1. MgPbS2 (space group #123): PET-OMat-S (machine-learned potential) C44 25.26 GPa, Poisson's ratio (Hill) 0.254, aggregate compressional wave velocity VP 4.443 km/s, polycrystalline transverse sound velocity 2.550 km/s, Debye temperature (elastic) 295.8 K
2. YInN2 (space group #123), lattice parameters set to YScN2 values: PBEsol C44 113.0 GPa